(011̄1)-oriented CsP₂RbSn₂ surface (P3m1, trigonal)
functional: r²SCAN
remark: may be polar
surface energy: 0.43 J/m2

HfN₂ (Pa3̄, cubic)
functional: TASK
calculated excess of the least direct gap over the band gap in TASK: 0.81 eV